Cs2MoCl4I2 in I4/mmm, V_Cl^{0}, supercell size: 36 atoms | HSE (remark: doubtful) | computed maximum gap around the Fermi energy: 0.574 eV